{"formula": "hydroxylated Al2O3(0001) of the α phase, with 15.3 bridging OH groups per nm²", "case": "reaction O-H* + InCp → O-In* + CpH (first ligand exchange), 1.37 nm² cell", "xc": "r²SCAN+rVV10", "ZPVE correction to ΔE‡ referenced to the adsorbed reactants [eV]": -0.15, "change in zero-point energy from the separated reactants to the transition state [eV]": -0.14, "ΔE_ZPE for reactant adsorption before reaction [eV]": 0.01, "zero-point contribution to the reaction energy, with reactants and products each at infinite separation [eV]": -0.03}
{"formula": "amorphous Si2N2O surface with 1.7 NH2/nm², 3.4 OH/nm² and 3.4 NH/nm²", "case": "etch step (*O)Si(OH)3 + H2O(g) → *OH + Si(OH)4(g) (H2O breaking the last Si-O back bond; once the site has reacted with 2 H2O), at the Si that starts bonded to O at 1.62, O at 1.62, O at 1.63 and O at 1.63 Å, whose 1.62 Å bond breaks, 1.18 nm² cell", "xc": "r²SCAN+rVV10", "remark": "one patch of a glass that a learned potential made; one site of one small amorphous model; the surface is metastable, as it has a lower form", "barrier ZPE correction (referenced to the adsorbed initial state) [eV]": -0.06, "ΔE_ZPE of the transition state vs. separated reactants [eV]": 0.05, "ΔZPE_ads (before reaction) [eV]": 0.11}
{"formula": "H-terminated Si(110) except at the reaction site", "case": "reaction SiHCl3(g) → SiCl3* + H* (dissociative adsorption) at two top atoms that face each other across a trough (bare Si and bare Si), 1.25 nm² cell", "xc": "r²SCAN+rVV10", "zero-point vibrational contribution to the activation energy out of the adsorbed precursor state [eV]": -0.08, "ΔE_ZPE of the TS with respect to the separated reactants [eV]": -0.08, "ΔE_ZPE of adsorption, prior to reaction [eV]": 0.00, "change in the product's energy relative to the separated reactants on including ZPE [eV]": 0.02}
{"formula": "low-cristobalite SiO2(101) with 4.9 F per nm²", "case": "ligand transfer F* + AlF(CH3)2 → CH3* + AlF2(CH3), which hands CH3 to a top Si atom (originally bonded to 3 O and 1 F), 1.63 nm² cell", "xc": "r²SCAN+rVV10", "ZPE correction to Ea (from the adsorbed state) [eV]": 0.03, "ZPVE correction to the saddle-point energy relative to isolated reactants [eV]": 0.06, "zero-point vibrational energy correction to the adsorption energy before reaction [eV]": 0.03, "zero-point contribution to the reaction energy with reactants and products both at infinite separation [eV]": 0.03}
{"formula": "Ge(111) with a full layer of H, one on each top Ge atom", "case": "etch step (*Ge)GeH2F + H(g) → *Ge• + GeH3F(g) (H• breaking the last Ge-Ge back bond), 1.25 nm² cell", "xc": "r²SCAN+rVV10", "ZPE correction to Ea (from the adsorbed state) [eV]": 0.03, "ZPVE correction to the saddle-point energy relative to isolated reactants [eV]": 0.04, "zero-point vibrational energy correction to the adsorption energy before reaction [eV]": 0.01, "zero-point contribution to the reaction energy with reactants and products both at infinite separation [eV]": 0.19}
{"formula": "adsorbate-free Cu(111)", "case": "reaction TaCl5 → TaCl4* + Cl* (dissociative adsorption), 0.88 nm² cell", "xc": "r²SCAN+rVV10", "zero-point vibrational contribution to the activation energy out of the adsorbed precursor state [eV]": -0.01, "ΔE_ZPE of the TS with respect to the separated reactants [eV]": -0.01, "ΔE_ZPE of adsorption, prior to reaction [eV]": 0.00, "change in the product's energy relative to the separated reactants on including ZPE [eV]": 0.00}
{"formula": "monoclinic HfO2(-111) hydroxylated to 2.3 terminal OH/nm² and 2.3 bridging OH/nm²", "case": "reaction O-H* + SnI4 → O-SnI3* + HI (first ligand exchange), 1.31 nm² cell", "xc": "r²SCAN+rVV10", "zero-point correction to the activation barrier (from an intermediate) [eV]": -0.14, "change in zero-point energy from the separated reactants to the transition state [eV]": -0.13, "ΔE_ZPE for reactant adsorption before reaction [eV]": 0.03, "zero-point contribution to the reaction energy, with reactants and products each at infinite separation [eV]": -0.15}
{"formula": "(2×2) reconstruction of clean GaAs(111)A", "case": "reaction H2O(g) → OH* + H* (dissociative adsorption; OH goes to the Ga atom and H to the As atom) at two bonded surface atoms (bare Ga and bare As), 1.66 nm² cell", "xc": "r²SCAN+rVV10", "zero-point vibrational contribution to the activation energy out of the adsorbed precursor state [eV]": -0.16, "ΔE_ZPE of the TS with respect to the separated reactants [eV]": -0.08, "ΔE_ZPE of adsorption, prior to reaction [eV]": 0.08, "change in the product's energy relative to the separated reactants on including ZPE [eV]": -0.03}